Calculations on the (001) face of ZnNaKSe2 (space group C2/c, #15) (t_film = 5.4 Å) with LDA yield a computed band gap of 1.95 eV.
Calculations on the (100) face of Zn2WTi5 (space group I4/mmm, #139) (t_film = 11.3 Å) with r2SCAN yield a computed band gap of 0.00 eV.
Calculations on the (11-20) face of Al2CuNi2 (space group R3m, #160) (t_film = 8.0 Å) with LDA yield a computed band gap of 0.00 eV.
Calculations on Sn3Bi2LaO6Br3 (space group Cm, #8) with HSE06 yield a computed band gap of 2.51 eV.